We ran LDA on Cd4HgZnS6 (Cm) (at 2 gigapascals) and found that its direction-averaged hole mass m_h (harmonic mean) is 0.208 m₀.
We ran r²SCAN on Ge5SSeTe3 (Cm) and found that its direction-averaged hole mass m_h (harmonic mean) is 0.259 m₀.
We ran PBEsol on PbBi2TiO6 (R3) ((0001) in-plane biaxial strain of -1%) and found that its direction-averaged hole mass m_h (harmonic mean) is 1.051 m₀, its strain energy E_s is 1.655 meV/atom and its mean in-plane stress σ_∥ (positive = tensile) is -1.686 GPa.
When lonsdaleite (C) (P63/mmc) ((0001) in-plane biaxial strain of +1%) is calculated with PBE, the direction-averaged hole mass m_h (harmonic mean) is 0.458 m₀, the strain energy E_s is 4.083 meV/atom and the mean in-plane stress σ_∥ (positive = tensile) is 12.26 GPa. When unstrained C (diamond, Fd-3m) is measured, the hole mass is 1.1 m_e (300 K).
When Li2GaAlO4 (C2221) ((001) in-plane biaxial strain of +2%) is calculated with PBE, the direction-averaged hole mass m_h (harmonic mean) is 2.748 m₀, the strain energy E_s is 3.711 meV/atom and the mean in-plane stress σ_∥ (positive = tensile) is 2.923 GPa.
When CaAu2O4 (I41/a) (lattice parameters set to SrAu2O4 values) is calculated with PBEsol (remark: doubtful), the direction-averaged hole mass m_h (harmonic mean) is 2.245 m₀.
We ran LDA on Ga3PAs2 (P3m1) (at 4 gigapascals) and found that its direction-averaged hole mass m_h (harmonic mean) is 0.140 m₀.
We ran PBE on Mg2Hg2Se3Te (Cm) (remark: doubtful) and found that its direction-averaged hole mass m_h (harmonic mean) is 0.185 m₀.
We ran PBE on a sheet of Pb2SSe (remark: doubtful) and found that its direction-averaged hole mass m_h (harmonic mean) is 0.220 m₀.
We ran PBEsol on BaPbZr2O6 (Pmm2) (+0.8% uniaxial deformation along [001]) (remark: doubtful) and found that its direction-averaged hole mass m_h (harmonic mean) is 1.743 m₀.
When Sc2AlN3 (C2/m) is calculated with PBE, the direction-averaged hole mass m_h (harmonic mean) is 0.400 m₀.
When AlSb (F-43m) is calculated with PBE+D3(BJ), the direction-averaged hole mass m_h (harmonic mean) is 0.179 m₀. In the lab, it shows a hole mass of 0.4 m_e.
We ran PBE on BaAg2ZrTe4 (Cmm2) (+0.5% uniaxial deformation along [010]) and found that its direction-averaged hole mass m_h (harmonic mean) is 0.576 m₀, its strain energy E_s is 0.118 meV/atom and its uniaxial stress σ (positive in tension) is 0.273 GPa.
We ran GFN1-xTB (tight binding) on rock-salt AgCl (-0.75% uniaxial deformation along [110]) (remark: doubtful) and found that its direction-averaged hole mass m_h (harmonic mean) is 0.937 m₀.
We ran PBE on BaSrHfTiO6 (P4/nmm) (-2.25% biaxial strain in the (001) plane) and found that its direction-averaged hole mass m_h (harmonic mean) is 1.479 m₀, its strain energy E_s is 15.99 meV/atom and its mean in-plane stress σ_∥ (positive = tensile) is -8.747 GPa.
We ran SCAN on K3SbTe4 (I-43m) and found that its direction-averaged hole mass m_h (harmonic mean) is 0.887 m₀.
We ran PBEsol on Ba2LaNbO6 (C2/m) ((010) in-plane biaxial strain of -1.5%) (remark: doubtful) and found that its direction-averaged hole mass m_h (harmonic mean) is 1.339 m₀.
When MgSb2O6 (P42/mnm) is calculated with PBE, the direction-averaged hole mass m_h (harmonic mean) is 1.640 m₀.
When Ga4PAs3 (Amm2) ((001) in-plane biaxial strain of -1.5%) is calculated with r2SCAN+rVV10, the direction-averaged hole mass m_h (harmonic mean) is 0.159 m₀, the strain energy E_s is 4.193 meV/atom and the mean in-plane stress σ_∥ (positive = tensile) is -2.090 GPa.
We ran LDA on B2NP (P-6m2) and found that its direction-averaged hole mass m_h (harmonic mean) is 0.082 m₀.
We ran LDA on K2TaSbO6 (P4/mmm) (remark: doubtful) and found that its direction-averaged hole mass m_h (harmonic mean) is 1.188 m₀.
When W2MoO9 (Cmmm) is calculated with TPSS (remark: doubtful: the gap is so narrow that the bands may be inverted), the direction-averaged hole mass m_h (harmonic mean) is 1.860 m₀.
When Mg3SSe2 (Imm2) is calculated with PBE (remark: doubtful), the direction-averaged hole mass m_h (harmonic mean) is 1.067 m₀.
When willemite-II Si3N4 (I-43d) is calculated with PBE+D3 (remark: doubtful), the direction-averaged hole mass m_h (harmonic mean) is 1.356 m₀.
We ran GLLB-SC on sapphire (Al2O3) ((0001)-plane biaxial strain: -3.6%, cell clamped out of plane) and found that its direction-averaged hole mass m_h (harmonic mean) is 1.272 m₀.
When InGaO3 (R-3) ((0001) in-plane biaxial strain of -2.4%) is calculated with GLLB-SC, the direction-averaged hole mass m_h (harmonic mean) is 1.627 m₀.
We ran PBE on monoclinic ZrO2 (remark: doubtful) and found that its direction-averaged hole mass m_h (harmonic mean) is 2.550 m₀.
When NaLi2CuZrSe4 (P-42m) is calculated with PBEsol (remark: doubtful), the direction-averaged hole mass m_h (harmonic mean) is 1.290 m₀.
When Hf3ZrO8 (P1) ([010]–[001] shear strain: +2.25%) is calculated with PBEsol (remark: doubtful), the direction-averaged hole mass m_h (harmonic mean) is 2.682 m₀.
We ran PBE on Ga2AlN3 (Cm) ((100) in-plane biaxial strain of -3%) and found that its direction-averaged hole mass m_h (harmonic mean) is 0.548 m₀, its strain energy E_s is 23.11 meV/atom and its mean in-plane stress σ_∥ (positive = tensile) is -11.06 GPa.
We ran PBEsol on K2PbO3 (Cmcm) (remark: doubtful) and found that its direction-averaged hole mass m_h (harmonic mean) is 2.073 m₀.
When LiCH3O3 (Pna21) is calculated with r2SCAN+D4 (remark: doubtful), the direction-averaged hole mass m_h (harmonic mean) is 6.093 m₀.